DFT results

Na₂Hg₂Te₃ [R3̄m, rhombohedral], temperature: 300, doping: 20; r²SCAN; Fermi surface complexity factor at 300 K for an electron concentration of 10²⁰ cm⁻³: 0.8; p-type Nv*K* at 300 K and a carrier density of 10²⁰ cm⁻³: 2.1; best-to-worst-axis S²σ ratio at 300 K, at the hole concentration that maximizes the best-axis S²σ: 1.4; two-signed thermopower at 300 K: 0.0 μV/K